Computed values

r²SCAN+rVV10 predicts that a Cl atom (in Cl3Si; bonded to Si; one of 3 alike) of reacted SiHCl3 (split into Cl3HOSi (with OH from the slab, with no bond to the surface) and H (on Si)) on (OH + H)/Si0.5Ge0.5(100) (Si–OH and Ge–H on each dimer, alternate sides of the row) (surface coverage 0.82 nm⁻²) (remark: one random arrangement of the alloy; other products may be lower) has a bond length d(Cl-Si) of 2.04 Å and a vertical offset Δz from the highest non-H atom of the pre-adsorption surface of 2.0 Å.
r²SCAN+rVV10 gives a Cl atom (in CH3Cl2Si; bonded to Si, and to Hf of the surface) of reacted SiMeCl3 (split into CH3Cl2Si (on Hf and O) and Cl (on Hf)) on hydroxylated (-111) face of monoclinic-phase HfO2 bearing 2.3 terminal and 2.3 bridging OH groups per square nanometer (surface coverage 0.76 nm⁻²) (remark: other products may be lower) a bond length d(Cl-Si) of 2.11 Å, a d(Cl–Hf_surf) of 2.86 Å and a vertical offset Δz from the highest non-H atom of the pre-adsorption surface of 0.9 Å.
r²SCAN+rVV10 predicts that a Cl atom (bonded to Si) of intact adsorbed SiH2Cl2 on bare (110)-oriented tungsten surface (surface coverage 0.88 nm⁻²) (remark: at best metastable, as a reacted form is lower) has a bond length d(Cl-Si) of 2.06 Å and a vertical offset Δz from the highest non-H atom of the pre-adsorption surface of 3.7 Å.
r²SCAN+rVV10 gives a Cl atom (in Cl3Si; bonded to Si) of reacted SiCl4 (split into Cl3Si (on O and Ti) and Cl (on Ti)) on bare anatase TiO2(101) (coverage 0.86 per nm²) (remark: other products may be lower) a bond length d(Cl-Si) of 2.01 Å and a vertical offset Δz from the highest non-H atom of the pre-adsorption surface of 3.4 Å.
r²SCAN+rVV10 gives a Cl atom (in C3H7Cl2Si; bonded to Si, and to Cu of the surface) of reacted Si(nPr)Cl3 (split into C3H7Cl2Si (on Cu and O) and Cl (on Cu)) on bare Cu2O(111) (coverage 0.81 per nm²) (remark: another termination may be more stable; the surface is metastable, as it has a lower form; includes a rearrangement of the slab; other products may be lower) a bond length d(Cl-Si) of 2.15 Å, a d(Cl–Cu_surf) of 2.23 Å and a vertical offset Δz from the highest non-H atom of the pre-adsorption surface of 1.5 Å.
r²SCAN+rVV10 predicts that a Cl atom (bonded to Si, and to Ir of the surface) of intact adsorbed SiMeCl3 on (111) surface of iridium with 25% of its fcc hollows occupied by oxygen in a 2×2 superstructure (surface coverage 0.98 nm⁻²) (remark: at best metastable, as a reacted form is lower) has a bond length d(Cl-Si) of 2.10 Å, a d(Cl–Ir_surf) of 2.62 Å and a vertical offset Δz from the highest non-H atom of the pre-adsorption surface of 1.4 Å.
r²SCAN+rVV10 gives a Cl atom (in Cl5Si2; bonded to Si; accepting an H bond from S; one of 5 alike) of the adsorbed product of the step S-H* + Si2Cl6 → S-Si(SiCl3)Cl2* + HCl (SiCl3 = trichlorosilyl) on zinc-blende ZnS(110) with one H2S per outermost Zn, two thirds intact and one third as SH + H (surface coverage 0.82 nm⁻²) (remark: the surface is metastable, as it has a lower form; the product may have lower forms) a bond length d(Cl-Si) of 2.08 Å, a r(H···A) as hydrogen-bond acceptor from S–H of 2.49 Å and a vertical offset Δz from the highest non-H atom of the pre-adsorption surface of 1.8 Å.
r²SCAN+rVV10 gives a Cl atom (in ClH2Si; bonded to Si) of the adsorbed product of the step SiH2Cl2 → SiH2Cl* + Cl* on bare (100)-oriented copper surface (surface coverage 0.99 nm⁻²) (remark: the product may have lower forms) a bond length d(Cl-Si) of 2.07 Å and a vertical offset Δz from the highest non-H atom of the pre-adsorption surface of 3.5 Å.